First-principles data

Calculations on In2Al2AsSb3 (Pmm2) with SevenNet-l3i5 (machine-learned potential) yield a softest optical mode frequency at q = 0 (negative if unstable) of 38.32 cm⁻¹. Calculations on ZrSiC$_{2}$ (R3m) (under biaxial strain of +1.2% in the (0001) plane) with PBEsol yield a softest optical mode frequency at q = 0 (negative if unstable) of 134.3 cm⁻¹. With PET-MAD-S 1.6 (machine-learned potential), we obtain for the strontium zirconium tin carbide Sr$_{3}$Zr$_{3}$Sn$_{2}$C$_{2}$ (P-4m2) a softest optical mode frequency at q = 0 (negative if unstable) of -316.1 cm⁻¹. With SevenNet-l3i5 (machine-learned potential), we obtain for Pt$_{8}$GeSi$_{7}$ (Pm) a softest optical mode frequency at q = 0 (negative if unstable) of -39.24 cm⁻¹.